DFT results

GaInScN₃ in P3m1, (112̄0) face, 7.9 Å thick film | PBEsol | average nearest-neighbor distance 2.106 Å | geometric slab thickness excluding atomic radii 6.532 Å | shortest interatomic distance d_min 2.005 Å
Sn₂Ni₃Cu in Immm, (001) face, 12.8 Å thick film | PBE | average nearest-neighbor distance 2.545 Å | geometric slab thickness excluding atomic radii 10.52 Å | shortest interatomic distance d_min 2.468 Å
rutile (TiO₂), Fe at the Ti position, sublattice concentration 1/8 | LDA (remark: doubtful: the moment doesn't fit the electron count, so bands are partly filled on this k-mesh) | computed largest E_g near the Fermi energy 0.547 eV | computed energy of the lowest unoccupied state relative to the highest occupied state 0.000 eV; vs experiment: undoped TiO2 (rutile, P42/mnm): band gap 3.02 eV
C14 Mn₂Zr | PBEsol | density of electronic states g(E) within roughly 0.4 eV on either side of the Fermi level 1.281 states/eV per atom | spin polarization around the Fermi energy 12.95 % | largest single-site spin moment (m_max) 0.825 Bohr magnetons
ordered TiSi₀.₇₅Ge₀.₂₅ in Fmmm, Ni at the Ge position, sublattice concentration 1/4 | PBEsol | density of electronic states g(E) within roughly 0.4 eV on either side of the Fermi level 0.626 states/eV per atom
Sn₅MgO₆ in Pmm2 | rVV10 | volume 18.6 Å³/atom
ordered W₀.₄Mo₀.₆ in C2/m, (100) face, 12.9 Å thick film | PBE | density of electronic states g(E) within roughly 0.2 eV on either side of the Fermi level 0.756 states/eV per atom
Al5GaNP2As3 in Cm, neutral Ga interstitial, 36-atom cell | r²SCAN | largest host-atom relaxation distance 0.751 Å